DFT results

With r2SCAN+rVV10, we obtain for the (201) surface of Be4Ga3Ge2As3Te4 (space group P2221) a surface energy of 0.80 J/m2.